Computed values

We ran r2SCAN+rVV10 with HSE06 band edges on the GeSe(100)/SrAl4O7(100) heterojunction and found that its valence offset (film less substrate) is 3.27 eV and its conduction offset (film less substrate) is -0.99 eV.

We ran r2SCAN+rVV10 on the Ir(001)/BiOCl(001) interface and found that its spacing is 2.27 Å.

We ran r2SCAN+rVV10 with HSE06 band edges on P-43m Cu3TaS4(100) on C2/c Bi2Ti4O11(100) and found that its valence offset (film less substrate) is 1.99 eV and its conduction offset (film less substrate) is 1.28 eV.

We ran r2SCAN+rVV10 on tetragonal ZrO2(100) deposited on BeSiN2(010) and found that its work of separation is 2.24 J/m², its shortest distance across is 1.64 Å and its interface dipole is -1.81 eV.